Calculated properties

With r²SCAN+rVV10, we obtain for BaGaPdSr (R3m, #160) a (ρλ)_max (worst transport axis) of 26.0 ×10⁻¹⁶ Ω m² and a spin polarization of the current of -14 %. Calculations on CuTe₄V₂ (Pm, #6) with r2SCAN yield an enthalpy of formation of -0.4 eV atom⁻¹. Calculations on C₁₄H₁₂N₂O₁₀Pd (P-1, #2) with r²SCAN+rVV10 yield a nearest-neighbour H–O distance of 0.98 Å, a nearest-neighbour H–C distance of 1.08 Å, a nearest-neighbour C–O distance of 1.22 Å, a nearest-neighbour N–C distance of 1.34 Å and a nearest-neighbour Pd–O distance of 1.99 Å. Calculations on Cu7In3 (P-1) with r2SCAN yield a Fermi-level DOS projected onto Cu 3d orbitals (per eV per Cu atom) of 0.074, a Fermi-level DOS projected onto In 5s orbitals (per eV per In atom) of 0.072 and a Fermi-level DOS projected onto In 5p orbitals (per eV per In atom) of 0.33. Calculations on Ca₂Pt₈Si (Amm2, #38) with r2SCAN yield a mean atomic volume of 18 A^3/atom. Calculations on Sr₂P₂S₆·10H₂O (P-1, #2) with r²SCAN+rVV10 yield an enthalpy of formation of -1.1 eV atom⁻¹. With r²SCAN+U, we obtain for KFeMo2O8 (P-3m1) an effective mass of electrons in the (001) plane of 2.2 m_e. Calculations on Mg2CuGe2 (C2/m) with r2SCAN yield a second-order elastic constant C11 of 101 GPa, a second-order elastic constant C12 of 42.3 GPa, a second-order elastic constant C13 of 75.2 GPa, a second-order elastic constant C22 of 148 GPa, a second-order elastic constant C23 of 50.0 GPa and a second-order elastic constant C33 of 93.9 GPa. Calculations on Ta3Mo2Ir (P4/mmm) with r2SCAN yield a Fermi-level DOS projected onto Ta 5d orbitals (per eV per Ta atom) of 0.38, a Fermi-level DOS projected onto Mo 4d orbitals (per eV per Mo atom) of 0.88 and a Fermi-level DOS projected onto Ir 5d orbitals (per eV per Ir atom) of 0.64. Calculations on FrNi₂Se₃ (R-3m, #166) with r²SCAN+rVV10 yield an enthalpy of formation of -0.6 eV atom⁻¹. With r2SCAN, we obtain for AcCaZn₂ (Fm-3m, #225) an ε′(633 nm) of -3.3 and an ε_2 at 633 nm of 21. With r2SCAN, we obtain for Sr3Ge4Si2 (C2/m) a nearest-neighbour Ge–Si distance of 2.43 Å and a nearest-neighbour Sr–Si distance of 3.30 Å. Calculations on CsCu2I2Br (P21/m) with r²SCAN+rVV10 yield an E_above_hull of 34 meV per atom, a cohesive energy of the solid of 3.02 eV atom⁻¹, a ρ of 5.12 g/cc and an E_form (SOC) of -0.771 eV atom⁻¹. Calculations on BiLiO₃ (Pccn, #56) with r2SCAN yield a magnitude of the Bi quadrupole coupling constant of 89.5 MHz and a highest nuclear quadrupole resonance frequency of bismuth of 14.6 MHz. Calculations on Cs₂S₅ (P2₁2₁2₁, #19) with r²SCAN+rVV10 yield a calculated energy gap of 1.9 eV. Calculations on AcAlO₈P₂ (C2/m, #12) with r2SCAN yield a mean atomic volume of 12 A^3/atom.